formula & space group & functional & modulus of rigidity [GPa] & elastic modulus [GPa] \\
\hline
Hf2Zr2C3 & C2/m & r2SCAN meta-GGA & 135 & 325 \\
Ga2GeO5 & P6/m & r2SCAN meta-GGA & 29 & 75 \\
HfPo2 & P6_3mc & r2SCAN+D4 & 13 & 33 \\
Nb3Cu2Pb2 & I4/mmm & r2SCAN meta-GGA & 14 & 38 \\
KMn7Pt24 & Pm-3m & r2SCAN meta-GGA & 78 & 208 \\
Ta3Ir12Ge2 & Amm2 & r2SCAN meta-GGA & 155 & 393 \\
Bi2Mn(TeO6)(SeO4)2 & P-31c & r2SCAN+rVV10 & 24 & 64 \\
AlTiTe3Cl & P2/m & r2SCAN+D4 & 11 & 27 \\
TlDySe2 & R-3m & r2SCAN+rVV10 & 27 & 69 \\
RbBaZrNbO6 & F-43m & DFT-LDA & 110 & 277 \\
TaPd6Al & P4/mmm & r2SCAN meta-GGA & 93 & 241 \\
Ca3MoO6 & R3 & r2SCAN+U & 55 & 143 \\
CsBa7Ir12O38 & R3 & r2SCAN meta-GGA & 49 & 130 \\
TaGaAl2 & I-4m2 & r2SCAN meta-GGA & 109 & 262 \\
CsCe12O24 & R-3 & r2SCAN meta-GGA & 52 & 141 \\
Li4TaNb3O12 & R3 & r2SCAN meta-GGA & 72 & 181 \\
Mn8Co13Sb8 & I-4m2 & r2SCAN meta-GGA & 82 & 208 \\
Ti6Rh3Pd4GeAs6 & R3 & r2SCAN meta-GGA & 36 & 101 \\
PtAlSi & F-43m & r2SCAN meta-GGA & 44 & 120 \\
PbCu3O4 & Pm-3n & r2SCAN+U & 42 & 114 \\
Ag2Te & P2_12_12_1 & r2SCAN+rVV10 & 19 & 51 \\
Ni2Te & P4/nmm & r2SCAN meta-GGA & 39 & 107 \\
ScTiN2 & I4_1/amd & r2SCAN meta-GGA & 191 & 457 \\
Ti9O17 & C2/m & r2SCAN meta-GGA & 70 & 185 \\